When an In atom (neighbours O at 2.09, 2.16, 2.18, 2.24 and 2.34 Å; H at 2.20 Å; nearest metal Zn at 2.91 Å; 2.09 Å from the defect) at an O vacancy holding one H (charge 0; as H on metal; the missing O was bonded to 1 In, 1 Ga and 2 Zn; nearest metals Zn at 1.9 Å, Ga at 2.0 Å, In at 2.1 Å, Zn at 2.3 Å and Zn at 3.4 Å) in a-In–Ga–Zn–O with cation ratio In:Ga:Zn = 1:1:2 is calculated with r²SCAN (remark: not checked against measurements; a learned potential made the glass; it may ionize in a larger cell; this method's Ga and In couplings were 30 to 70% too small in two measured radicals; the isotropic part lacks core polarization; this form is never the stable one in HSE06), the isotropic ¹¹⁵In hyperfine coupling is 107 MHz, the principal ¹¹⁵In hyperfine value (smallest in size) is 104 MHz, the principal ¹¹⁵In hyperfine value (middle in size) is 104 MHz and the principal ¹¹⁵In hyperfine value (largest in size) is 111 MHz.
We ran r2SCAN+rVV10 on N2H4 adsorbed on the α-cristobalite SiO2 (101) surface with 2.4 OSiMe3 nm⁻² and 2.4 OH nm⁻² (coverage 0.61 per nm², intact) (remark: one of several forms of this termination) and found that its net Bader charge on the adsorbate is 0.07 e and its vacuum level shift on adsorption is -0.03 eV.
We ran ωB97M-V/SMD//B3LYP-D4 on the aqueous cleavage of the Si-N bond of SiH2(NH2)-NHSiH3 (a cluster model of hydrogen-rich nitride or polysilazane) by F⁻ (3 further explicit waters, etchant at 1 mol/L, associative path) (remark: this method missed its lab check; ωB97M-V's Si-N barriers are far below those from measured etch rates) and found that its Gibbs energy barrier at 25 °C (largest rise from the reactants or any minimum reached first) is 68.7 kJ/mol, its log10 of the Eyring rate per bond in s⁻¹ (25 °C, 1 mol/L of etchant) is 0.8 and its log10 of the second-order Eyring rate constant per bond in L mol⁻¹ s⁻¹ (25 °C, dilute limit) is 0.8.
When polar orthorhombic (Pca21) Hf0.5Zr0.5O2 with Gd on 6.25% of the cation sites and compensating vacancies on 1.56% of the O sites ((111) film at +2% biaxial strain, one quasi-random Hf15Zr15Gd2O63 cell, uniform polarization reversal through the tetragonal structure) is calculated with LDA (remark: the same calculation in r2SCAN+rVV10 missed its lab check; the tetragonal structure is distorted; real films switch at far lower fields), the intrinsic coercive field from the path's steepest slope (forward) is 8.8 MV/cm and the intrinsic coercive field from the path's steepest slope (backward) is 6.5 MV/cm.